Calculated properties

InAlS3 (R3c) was studied in PBE0@PBE, where its theoretical E_gap equals 3.3 eV.